Simulation summary

Calculations on palladium monosilicide (P6_3/mmc, #194) (under 3 GPa pressure) with GGA-PBEsol yield a bulk modulus of 181 GPa.